Simulation summary

## BaZnIn4 in P21/m, Rb substituting for Ba, 1 in 4
PBEsol results
substitution energy: 1.51 eV

## Pt<sub>6</sub>CoFeMn<sub>8</sub> in Fmmm, #69
PBEsol results
remark: not the ground state
mean distance from Co to its 14 nearest neighbours: 2.757 Å

## Ir12Sn3Ge in P-42m
r²SCAN results
remark: doubtful: the cell and its end members may not have kept one structure
energy of mixing from Ir3Ge and Ir3Sn in the I4/mcm structure: 38.68 meV/atom

## SnTi<sub>2</sub>TaS<sub>8</sub> in C2/m, #12, neutral S vacancy defect (Vac<sub>S</sub>) (site 3 of 4), 24-atom cell, from the pure elements
r²SCAN results
remark: doubtful: it includes the strain energy of another functional's geometry
formation energy: 1.69 eV

## Ta<sub>3</sub>Ti<sub>5</sub>C<sub>4</sub> in Cm, #8
MS1 results
density of states within about 0.4 eV of the Fermi level: 0.588 states/eV per atom

## ordered Cd<sub>0.6</sub>Hg<sub>0.4</sub>Se in Cm, #8
HSE06 results
lattice constant a: 7.537 Å
lattice constant b: 21.78 Å
lattice constant c: 4.359 Å

## In<sub>3</sub>PdSc<sub>4</sub>, (110)-oriented slab, about 9 Å thick (on the ordered crystal's own axes), with Al for the outermost In
PBEsol results
work function: 3.74 eV

## SnCdS<sub>2</sub>(11-20) slab in P6<sub>3</sub>mc, #186, 10.2 Å film
HISS results
computed band gap: 2.38 eV

## hexagonal HfB<sub>2</sub>, substitutional Mn impurity at the Hf site (Mn<sub>Hf</sub>), 1 in 8
PBEsol+SOC results
density of states within about 0.4 eV of the Fermi level: 0.144 states/eV per atom
net spin moment of the cell: 3.254 μB
largest spin moment on one atom: 3.046 μB
largest orbital moment on one atom, in size: 0.079 μB

## defect chalcopyrite Ga<sub>2</sub>ZnSe<sub>4</sub>, substitutional In impurity at the Zn site (In<sub>Zn</sub>), 1 in 5
r²SCAN results
lattice constant a: 5.650 Å
lattice constant c: 10.93 Å
mean distance from the doped site to its 4 nearest neighbours: 2.706 Å
change in volume per atom: 2.973 %

## FeCr2Se4 in C2/m, (010) surface, 7.2 Å film
HSE06 results
remark: doubtful: it includes the strain energy of another functional's geometry
surface energy: 0.77 J/m²

## Zr<sub>3</sub>N<sub>2</sub>S in P6<sub>3</sub>/mmc, #194, neutral N interstitial (N<sub>i</sub>), 48-atom cell
HSE06 results
density of states within about 0.4 eV of the Fermi level: 0.267 states/eV per atom

## ordered MnP<sub>0.25</sub>As<sub>0.75</sub> in Pm, #6
PBEsol results
computed band gap: 0.00 eV

## AuCoBaP(100) slab in P4/nmm, #129, 3.8 Å film
LDA results
net magnetic moment: 0.00 μB per atom

## Ag<sub>2</sub>SiTe<sub>3</sub> in Cmc2<sub>1</sub>, #36
SevenNet-0 (machine-learned potential) results
shear modulus (Hill average): 7.96 GPa
Young's modulus (Hill average): 22.29 GPa
highest zone-centre vibration of the computed cell: 338.4 cm⁻¹
Poisson's ratio (Hill average): 0.400
longitudinal speed of sound in a polycrystal: 2.935 km/s
transverse speed of sound in a polycrystal: 1.199 km/s

## Co<sub>2</sub>RhFe<sub>3</sub>(110) slab in P4/mmm, #123, 8.1 Å film
HSE06 results
remark: doubtful: it includes the strain energy of another functional's geometry
surface energy: 2.43 J/m²

## RbY2TlS4 in P-6m2
LDA results
mean electron effective mass: 0.77 electron masses

## CuPd<sub>2</sub>Fe(110) slab in P4/mmm, #123, 5.8 Å film
PBEsol+DMFT results
computed band gap: 0.00 eV

## NiTeO in P4/nmm, N substituting for O, 25% N
PBEsol+DMFT results
largest lasting moment of a d shell in the paramagnet: 0.263 μB
largest instantaneous moment of a d shell: 1.094 μB

## Bi<sub>3</sub>Co<sub>2</sub>MnS<sub>6</sub> in C2/m, #12
HSE06 results
remark: doubtful
volume: 20.5 Å³ per atom

## WTa<sub>2</sub>S<sub>6</sub> in C2/m, #12
r2SCAN+D3(BJ) results
density of states within about 0.4 eV of the Fermi level: 0.295 states/eV per atom

## Co<sub>2</sub>YBGe, (100)-oriented slab, about 7 Å thick (on the ordered crystal's own axes)
HSE06 results
work function: 3.82 eV

## ordered Hf<sub>0.5</sub>Ti<sub>0.5</sub>NbO<sub>4</sub> in C2, #5
r²SCAN results
remark: doubtful
spin polarisation near the Fermi level: 47.64 %

## CoFe<sub>5</sub>Mn<sub>2</sub> in P-6m2, #187
PBEsol results
remark: doubtful
largest spin moment on one atom: 0.185 μB

## PbCd7S8 in Amm2, As substituting for S (site 3 of 4), 12.5% As
mTASK results
computed widest gap near the Fermi level: 1.472 eV
computed gap between filled and empty levels: 0.000 eV

## CoNb<sub>4</sub>As in P4/mcc, #124, neutral Co vacancy defect (Vac<sub>Co</sub>), 24-atom cell, from the pure elements
r²SCAN results
formation energy: 2.59 eV

## Nb2W8Mo in C2/m, (001) surface, 20.5 Å film
r²SCAN results
computed band gap: 0.00 eV

## Nb<sub>2</sub>TaGe<sub>6</sub> in C222, #21
LDA results
remark: doubtful: it includes the strain energy of another functional's geometry
formation energy: -0.40 eV per atom

## GaCoRhNb(110) slab in F-43m, #216, 4.3 Å film
PBEsol+DMFT results
largest lasting moment of a d shell in the paramagnet: 0.209 μB
largest instantaneous moment of a d shell: 1.734 μB
mass enhancement of the quasiparticles: 1.234

## In<sub>2</sub>TeS<sub>4</sub>(100) slab in I4/m, #87, 7.3 Å film
HLE17 results
electron affinity: 5.20 eV

## Ir<sub>3</sub>MoO<sub>8</sub> in R-3, #148
revTPSS results
density of states within about 0.4 eV of the Fermi level: 0.369 states/eV per atom

## Sn<sub>2</sub>CsBr<sub>5</sub> in Fmmm, #69, neutral Sn vacancy defect (Vac<sub>Sn</sub>), 32-atom cell, from the pure elements
HSE06 results
remark: doubtful: it includes the strain energy of another functional's geometry
formation energy: 1.85 eV